Simulation summary

When pyrite-type PtBi2 (Pa-3) is calculated with PET-OMAD-S (machine-learned potential), the shear modulus (VRH average) is 27.36 GPa, the polycrystalline Young's modulus (Hill) is 74.36 GPa, the C11 is 125.4 GPa, the C12 is 69.11 GPa, the C44 is 26.84 GPa and the Poisson's ratio (Hill) is 0.359.
We ran DFT-PBEsol on MgCd₂ZnS₄ (P3m1, No. 156) and found that its bulk modulus is 63 GPa.